Within EAM (force field), PtPd (P-6m2) is found to have a V/N of 14.9 Å3/atom.